Task: estimate the r2SCAN ΔSCF result for a Ga atom (neighbours O at 1.88, 1.93, 1.96 and 2.00 Å; H at 1.72 and 1.91 Å; nearest metal Zn at 2.97 Å; 1.7 Å from the defect) at an O vacancy holding two H (charge 0; as two H on metals; the missing O was bonded to 2 Ga and 1 Zn; nearest metals Ga at 1.7 Å, Zn at 1.8 Å, Ga at 2.1 Å, Ga at 3.0 Å and Ga at 3.3 Å) in amorphous gallium-zinc oxide (2:1 Ga:Zn) (remark: not checked against measurements; a learned potential made the glass).
Answer: Ga 2p chemical shift in binding energy, referenced to the average of all Ga sites in the defect-free film -0.26 eV

Q: What does HSE06 ΔSCF on r2SCAN geometries give for a Ga atom (with a share of the trapped electrons; neighbours O at 1.88, 1.89 and 1.93 Å; nearest metal Zn at 2.51 Å; 1.76 Å from the defect) at an O vacancy (charge 0; the missing O was bonded to 2 In and 1 Ga; nearest metals Zn at 1.5 Å, Ga at 1.8 Å, In at 2.2 Å, In at 2.4 Å and In at 3.7 Å) in amorphous multicomponent oxide with In, Ga and Zn cations in a mole ratio of 1:2:1 (remark: not checked against measurements; a learned potential made the glass)?
A: The Ga 2p chemical shift in binding energy, referenced to the average of all Ga sites in the defect-free film is -0.25 eV.